Task: estimate the r²SCAN result for the Ba<sub>Al</sub> defect in yttrium aluminum garnet (Y<sub>3</sub>Al<sub>5</sub>O<sub>12</sub>) (on the 24d site with 4 O neighbours at a mean 1.77 Å) (remark: this charge state isn't settled).
Answer: d<sub>NN</sub>(Ba–O) at q = -1 2.30 angstrom and displacement of Ba from the lattice site in charge state -1 0.02 angstrom

Task: estimate the DD-RSH-CAM result for the Ba<sub>Ti</sub> defect in Pb<sub>2</sub>ZrTiO<sub>6</sub> [R3m] (remark: this charge state isn't settled).
Answer: d<sub>NN</sub>(Ba–O) at q = 0 2.45 angstrom, displacement of Ba from the lattice site in charge state 0 0.72 angstrom, d<sub>NN</sub>(Ba–O) at q = -2 2.35 angstrom and displacement of Ba from the lattice site in charge state -2 0.35 angstrom